Simulation summary

1. CsSe2Te4 (No. 1): AMSET without the carriers' screening of phonons (r²SCAN's bands fitted to HSE06's, with spin-orbit coupling) AMSET-calculated hole mobility μ_h at 600 K 1 cm²/Vs, AMSET-calculated p-type power factor maximized over carrier concentration at 600 K 1.2 μW/(cm K²), p-type Seebeck coefficient S (10¹⁹ cm⁻³, 600 K, AMSET) 456 uV/K, peak p-type ZT at 600 K with an assumed lattice thermal conductivity 0.07, AMSET-calculated p-type mobility at 600 K along the axis with the second-highest mobility 1 cm²/Vs, hole POP scattering rate at 600 K (undoped crystal) 474.5 per ps
2. Cd3Te2Se (Cc): AMSET without the carriers' screening of phonons (r²SCAN's bands fitted to HSE06's, with spin-orbit coupling) AMSET-calculated hole mobility μ_h at 600 K 18 cm²/Vs, AMSET-calculated p-type power factor maximized over carrier concentration at 600 K 9.7 μW/(cm K²), p-type Seebeck coefficient S (10¹⁹ cm⁻³, 600 K, AMSET) 386 uV/K, peak p-type ZT at 600 K with an assumed lattice thermal conductivity 0.43, AMSET-calculated p-type mobility at 600 K along the axis with the second-highest mobility 16 cm²/Vs, hole POP scattering rate at 600 K (undoped crystal) 139.7 per ps
3. BiO3Zn (No. 146): AMSET without the carriers' screening of phonons (r²SCAN's bands fitted to HSE06's, with spin-orbit coupling) AMSET-calculated hole mobility μ_h at 600 K 1 cm²/Vs, AMSET-calculated p-type power factor maximized over carrier concentration at 600 K 3.3 μW/(cm K²), p-type Seebeck coefficient S (10¹⁹ cm⁻³, 600 K, AMSET) 532 uV/K, peak p-type ZT at 600 K with an assumed lattice thermal conductivity 0.19, AMSET-calculated p-type mobility at 600 K along the axis with the second-highest mobility 1 cm²/Vs, hole POP scattering rate at 600 K (undoped crystal) 495.8 per ps
4. AlInLi2Te4 (No. 82): AMSET without the carriers' screening of phonons (r²SCAN's bands fitted to HSE06's, with spin-orbit coupling) AMSET-calculated hole mobility μ_h at 600 K 15 cm²/Vs, AMSET-calculated p-type power factor maximized over carrier concentration at 600 K 10.5 μW/(cm K²), p-type Seebeck coefficient S (10¹⁹ cm⁻³, 600 K, AMSET) 408 uV/K, peak p-type ZT at 600 K with an assumed lattice thermal conductivity 0.45, AMSET-calculated p-type mobility at 600 K along the axis with the second-highest mobility 14 cm²/Vs, hole POP scattering rate at 600 K (undoped crystal) 149.8 per ps
5. As4CdMgSi2 (No. 82): AMSET without the carriers' screening of phonons (r²SCAN's bands fitted to HSE06's, with spin-orbit coupling) AMSET-calculated hole mobility μ_h at 600 K 53 cm²/Vs, AMSET-calculated p-type power factor maximized over carrier concentration at 600 K 24.0 μW/(cm K²), p-type Seebeck coefficient S (10¹⁹ cm⁻³, 600 K, AMSET) 376 uV/K, peak p-type ZT at 600 K with an assumed lattice thermal conductivity 0.73, AMSET-calculated p-type mobility at 600 K along the axis with the second-highest mobility 48 cm²/Vs, hole POP scattering rate at 600 K (undoped crystal) 53.5 per ps
6. Ag2Ga2STe3 (No. 5), temperature: 600, bands: hse06, carriers: holes, doping: 19: AMSET without the carriers' screening of phonons (r²SCAN's bands fitted to HSE06's, with spin-orbit coupling) AMSET-calculated hole mobility μ_h at 600 K 32 cm²/Vs, AMSET-calculated p-type mobility at 600 K along the axis with the second-highest mobility 25 cm²/Vs, relative contribution of polar optical phonons to hole scattering in the pure crystal at 600 K 93 %, hole POP scattering rate at 600 K (undoped crystal) 83.4 per ps, hole drift mobility μ computed using AMSET at a carrier density of 10¹⁹ cm⁻³ and 600 K 24 cm²/Vs, hole conductivity σ_p from AMSET (10¹⁹ holes/cm³, 600 K) 39 S/cm
7. CuBe2GaSe4 (I-42m): AMSET without the carriers' screening of phonons (r²SCAN's bands fitted to HSE06's, with spin-orbit coupling) AMSET-calculated hole mobility μ_h at 600 K 28 cm²/Vs, AMSET-calculated p-type power factor maximized over carrier concentration at 600 K 15.2 μW/(cm K²), p-type Seebeck coefficient S (10¹⁹ cm⁻³, 600 K, AMSET) 390 uV/K, peak p-type ZT at 600 K with an assumed lattice thermal conductivity 0.55, AMSET-calculated p-type mobility at 600 K along the axis with the second-highest mobility 29 cm²/Vs, hole POP scattering rate at 600 K (undoped crystal) 84.7 per ps
8. CdGe2P4Zn (No. 82): AMSET without the carriers' screening of phonons (r²SCAN's bands fitted to HSE06's, with spin-orbit coupling) AMSET-calculated hole mobility μ_h at 600 K 88 cm²/Vs, AMSET-calculated p-type power factor maximized over carrier concentration at 600 K 51.1 μW/(cm K²), p-type Seebeck coefficient S (10¹⁹ cm⁻³, 600 K, AMSET) 425 uV/K, peak p-type ZT at 600 K with an assumed lattice thermal conductivity 1.34, AMSET-calculated p-type mobility at 600 K along the axis with the second-highest mobility 82 cm²/Vs, hole POP scattering rate at 600 K (undoped crystal) 33.8 per ps
9. S4SiSr2 (No. 4), temperature: 600, bands: hse06, carriers: holes, doping: 19: AMSET without the carriers' screening of phonons (r²SCAN's bands fitted to HSE06's, with spin-orbit coupling) AMSET-calculated hole mobility μ_h at 600 K 1 cm²/Vs, AMSET-calculated p-type mobility at 600 K along the axis with the second-highest mobility 0.0 cm²/Vs, relative contribution of polar optical phonons to hole scattering in the pure crystal at 600 K 97 %, hole POP scattering rate at 600 K (undoped crystal) 1050.4 per ps, hole drift mobility μ computed using AMSET at a carrier density of 10¹⁹ cm⁻³ and 600 K 1 cm²/Vs, hole conductivity σ_p from AMSET (10¹⁹ holes/cm³, 600 K) 2 S/cm
10. InNaTe4Zn2 (No. 121): AMSET without the carriers' screening of phonons (r²SCAN's bands fitted to HSE06's, with spin-orbit coupling) AMSET-calculated hole mobility μ_h at 600 K 15 cm²/Vs, AMSET-calculated p-type power factor maximized over carrier concentration at 600 K 9.7 μW/(cm K²), p-type Seebeck coefficient S (10¹⁹ cm⁻³, 600 K, AMSET) 402 uV/K, peak p-type ZT at 600 K with an assumed lattice thermal conductivity 0.44, AMSET-calculated p-type mobility at 600 K along the axis with the second-highest mobility 14 cm²/Vs, hole POP scattering rate at 600 K (undoped crystal) 142.1 per ps
11. Al4InSb5 (No. 44): AMSET without the carriers' screening of phonons (r²SCAN's bands fitted to HSE06's, with spin-orbit coupling) AMSET-calculated hole mobility μ_h at 600 K 133 cm²/Vs, AMSET-calculated p-type power factor maximized over carrier concentration at 600 K 28.6 μW/(cm K²), p-type Seebeck coefficient S (10¹⁹ cm⁻³, 600 K, AMSET) 339 uV/K, peak p-type ZT at 600 K with an assumed lattice thermal conductivity 0.96, AMSET-calculated p-type mobility at 600 K along the axis with the second-highest mobility 122 cm²/Vs, hole POP scattering rate at 600 K (undoped crystal) 27.6 per ps
12. orthorhombic BiO4Ta: AMSET without the carriers' screening of phonons (r²SCAN's bands fitted to HSE06's, with spin-orbit coupling) AMSET-calculated hole mobility μ_h at 600 K 1 cm²/Vs, AMSET-calculated p-type power factor maximized over carrier concentration at 600 K 3.3 μW/(cm K²), p-type Seebeck coefficient S (10¹⁹ cm⁻³, 600 K, AMSET) 542 uV/K, peak p-type ZT at 600 K with an assumed lattice thermal conductivity 0.18, AMSET-calculated p-type mobility at 600 K along the axis with the second-highest mobility 1 cm²/Vs, hole POP scattering rate at 600 K (undoped crystal) 593.0 per ps
13. Bi2Se3 (No. 62): AMSET without the carriers' screening of phonons (r²SCAN's bands fitted to HSE06's, with spin-orbit coupling) AMSET-calculated hole mobility μ_h at 600 K 4 cm²/Vs, AMSET-calculated p-type power factor maximized over carrier concentration at 600 K 7.7 μW/(cm K²), p-type Seebeck coefficient S (10¹⁹ cm⁻³, 600 K, AMSET) 487 uV/K, peak p-type ZT at 600 K with an assumed lattice thermal conductivity 0.35, AMSET-calculated p-type mobility at 600 K along the axis with the second-highest mobility 4 cm²/Vs, hole POP scattering rate at 600 K (undoped crystal) 328.3 per ps
14. CdCu2S2SiTe2 (No. 5): AMSET without the carriers' screening of phonons (r²SCAN's bands fitted to HSE06's, with spin-orbit coupling) AMSET-calculated hole mobility μ_h at 600 K 49 cm²/Vs, AMSET-calculated p-type power factor maximized over carrier concentration at 600 K 16.8 μW/(cm K²), p-type Seebeck coefficient S (10¹⁹ cm⁻³, 600 K, AMSET) 331 uV/K, peak p-type ZT at 600 K with an assumed lattice thermal conductivity 0.49, AMSET-calculated p-type mobility at 600 K along the axis with the second-highest mobility 41 cm²/Vs, hole POP scattering rate at 600 K (undoped crystal) 61.6 per ps
15. BaZnCl4 (Pnna): AMSET without the carriers' screening of phonons (r²SCAN's bands fitted to HSE06's, with spin-orbit coupling) AMSET-calculated hole mobility μ_h at 600 K 0.0 cm²/Vs, AMSET-calculated p-type power factor maximized over carrier concentration at 600 K 0.3 μW/(cm K²), p-type Seebeck coefficient S (10¹⁹ cm⁻³, 600 K, AMSET) 501 uV/K, peak p-type ZT at 600 K with an assumed lattice thermal conductivity 0.02, AMSET-calculated p-type mobility at 600 K along the axis with the second-highest mobility 0.0 cm²/Vs, hole POP scattering rate at 600 K (undoped crystal) 1711.6 per ps
16. Ag4BaSe3 (No. 63): AMSET without the carriers' screening of phonons (r²SCAN's bands fitted to HSE06's, with spin-orbit coupling) AMSET-calculated hole mobility μ_h at 600 K 17 cm²/Vs, AMSET-calculated p-type power factor maximized over carrier concentration at 600 K 3.7 μW/(cm K²), p-type Seebeck coefficient S (10¹⁹ cm⁻³, 600 K, AMSET) 302 uV/K, peak p-type ZT at 600 K with an assumed lattice thermal conductivity 0.20, AMSET-calculated p-type mobility at 600 K along the axis with the second-highest mobility 6 cm²/Vs, hole POP scattering rate at 600 K (undoped crystal) 260.6 per ps